First-principles data

Compound & Symmetry & Case & Functional & Remark & Result & lab value \\
\hline
Fr3Cu3As2 & R-3m & - & DD-r2SCANH & - & theoretical largest energy gap near the Fermi level 2.281 eV; theoretical energy gap between occupied and unoccupied states 2.281 eV & - \\
CsFeGaF6 & P312 & - & HSE & doubtful & theoretical largest energy gap near the Fermi level 3.624 eV & - \\
θ-aluminum oxide & C2/m & substitutional Rh impurity at the Al site (6-fold site), 1 out of 24 & HSE & - & theoretical largest energy gap near the Fermi level 4.737 eV; theoretical energy gap between occupied and unoccupied states 4.737 eV & undoped Al2O3 (θ, C2/m): band gap 7.4 eV \\
Bi4Ta2O11 & P-1 & - & GW (G0W0 from r2SCAN) & - & theoretical largest energy gap near the Fermi level 3.980 eV; theoretical energy gap between occupied and unoccupied states 3.980 eV & - \\
cubic hafnium(IV) nitride & I-43d & - & AM05 & - & theoretical largest energy gap near the Fermi level 0.911 eV; theoretical energy gap between occupied and unoccupied states 0.911 eV & band gap 1.8 eV (cubic Th3P4 type, nearly direct; spectroscopy combined with theory, soft X-ray spectroscopy) \\
Pb6S5Te & P-3m1 & substitutional Sb impurity at the S site (site 2 of 3), 1 out of 15 & HSE & - & theoretical largest energy gap near the Fermi level 0.673 eV; theoretical energy gap between occupied and unoccupied states 0.000 eV & - \\
YScTl2Te4 & P2/m & neutral Tl-on-Y antisite, 32 atoms per supercell & HSE & - & theoretical largest energy gap near the Fermi level 0.819 eV; theoretical energy gap between occupied and unoccupied states 0.000 eV & - \\
Mg5MnS6 & C2/m & - & HSE & - & theoretical largest energy gap near the Fermi level 3.028 eV; theoretical energy gap between occupied and unoccupied states 3.028 eV; largest local spin magnetic moment μ_spin 4.572 μ_B & - \\